Task: estimate the HSE06 result for ZnGaAsS [R3m, No. 160] (+1.5% biaxial strain in the (0001) plane).
Answer: calculated band-gap energy 1.89 eV